DFT results

With PET-OMat-S (machine-learned potential), we obtain for tetragonal Bi2HgSn2 in I4/mmm a lowest optical phonon frequency at Γ (imaginary shown as negative) of 18.42 cm^-1.
With PBEsol, we obtain for monoclinic Ce2NOCl in P2/m a mass density of 6.164 g/cm³ and a mean nearest-neighbor separation of 2.449 Å.
With r2SCAN, we obtain for tetragonal Pt6TaSb in P4/mmm an average DOS within approximately ±0.2 eV of the Fermi level of 0.641 states/eV per atom.
Calculations on trigonal Zn2PbSrO2S2 in P3m1 (-2.4% [11-20] uniaxial strain) with HSE06 yield a strong-absorption edge at α = 10 × 10⁴ cm⁻¹ of 4.003 eV, a R(589 nm) of 17.12 %, a real part of the complex refractive index at 589 nm of 2.412, an optical extinction coefficient at a wavelength of 589 nm of 0.000, a real part of the complex refractive index at 193 nm of 2.385 and an optical extinction coefficient at a wavelength of 193 nm of 1.499.
With HSE06, we obtain for tetragonal Mo3Ru5 in P4/mmm (same cell size and shape as W5Mo3) a calculated bandgap energy of 0.00 eV.
With r2SCAN+rVV10, we obtain for orthorhombic VBr2Cl in Ama2 (same cell size and shape as TiBr2Cl) a magnetic moment per atom of 0.50 μB per atom.
With CHGNet 0.3.0 (machine-learned potential), we obtain for LiNbO3-type ZnSnO3 in R3c an atomic volume of 11.8 A^3/atom.
Calculations on triclinic C4H8N2O2Se in P-1 with rVV10 (remark: doubtful) yield a directionally averaged hole effective mass (harmonic mean) of 3.346 m0.
With LDA, we obtain for orthorhombic SnTi3 ((001) in-plane biaxial strain of -4.5%, no out-of-plane cell relaxation) an average DOS within approximately ±0.2 eV of the Fermi level of 0.899 states/eV per atom.
Calculations on trigonal CaRbSbBr6 in P312 with PBEsol yield an atomic volume of 38.5 A^3/atom.
With r2SCAN+rVV10, we obtain for monoclinic Zn2Li9 in C2/m an average DOS within approximately ±0.4 eV of the Fermi level of 0.375 states/eV per atom.
With LDA, we obtain for monoclinic NiSi2P3 in Cm (ordered Imm2 structure) a calculated bandgap energy of 0.00 eV.
Calculations on tetragonal HgPtBa2N in P4/mmm with BEEF-vdW yield an average DOS within approximately ±0.2 eV of the Fermi level of 0.730 states/eV per atom.
Calculations on LaAgSeSO8 in P3m1 with HSE06 yield a calculated bandgap energy of 4.85 eV.
With r2SCAN+SOC, we obtain for tetragonal LiPt3Sr2As4 in P-4m2 a heat of formation of -0.91 eV atom⁻¹.
With HSE06, we obtain for tetragonal Sn3AuPd12 in P4/mmm (remark: doubtful: it includes the strain energy of another functional's geometry) a heat of formation of -0.53 eV atom⁻¹.
Calculations on orthorhombic TaSn2MnO8 in Immm with MACE-MPA-0 (machine-learned potential) yield an atomic volume of 12.2 A^3/atom.
Calculations on super-tetragonal FeBiO3 (+1.5% [100] uniaxial strain) with r2SCAN+rVV10 (remark: doubtful) yield a directionally averaged hole effective mass (harmonic mean) of 3.014 m0.
With LDA+U, we obtain for KRbU2O6 in Fm-3m (+3% uniaxial strain along [111]) a magnetic moment per atom of 0.20 μB per atom.
Calculations on HfSe3 in P21/m (-3% biaxial strain in the (001) plane) with r2SCAN+D3(BJ) yield a real part of the complex refractive index at 193 nm of 2.050 and an optical extinction coefficient at a wavelength of 193 nm of 2.279.
With PBEsol, we obtain for cubic In2Ge in Fm-3m a lowest optical phonon frequency at Γ (imaginary shown as negative) of 100.2 cm^-1.
With r2SCAN+D3(BJ), we obtain for trigonal ordered Ta0.5Nb0.5S2 in P-3m1 (under biaxial strain of -2% in the (0001) plane) an atomic volume of 18.5 A^3/atom.
Calculations on rhombohedral Pb3MgS3Se in R3m (under biaxial strain of +4.5% in the (0001) plane) with HSE06 yield a calculated bandgap energy of 1.07 eV.
With PBEsol, we obtain for trigonal ZnLuCsF6 in P312 a lowest optical phonon frequency at Γ (imaginary shown as negative) of 55.14 cm^-1.